First-principles data

O-covered Mo(110) (0.50 ML, threefold sites, 2×1), C atom (bonded to 3 C) of intact adsorbed benzaldehyde, adsorbate coverage of 0.89 per nm² | RPBE ΔSCF on r2SCAN+rVV10 geometries (remark: not checked against measurements) | core-level C 1s binding-energy shift (relative to C bonded to 3 C in gaseous benzaldehyde, after adding the adsorbate-free surface's work function): -1.68 eV
α-cristobalite SiO2(101) with 4.9 single silanols per nm², C atom (in C4H10Ga; bonded to 3 H and C; one of 2 alike) of the adsorbed product of the step O-H* + GaEt3 → O-GaEt2* + C2H6, coverage 0.61 per nm² | PBEsol ΔSCF on r2SCAN+rVV10 geometries (remark: not checked against measurements; the product may have lower forms) | C 1s core-level shift (CLS) referenced to the C atom with 3 H and one C as neighbors in an isolated GaEt3 molecule: -0.51 eV